DFT results

LDA run on BaSeS (Cmcm) finished: formation energy = -1.56 eV per atom
LDA run on AgAuSn₂ (P4/mmm) finished: formation energy = 0.02 eV per atom
HSE06 run on YTaGe (P4/nmm) finished: formation energy = -0.71 eV per atom
LDA run on Sr₃AlO (Pm3̄m) finished: formation energy = -1.43 eV per atom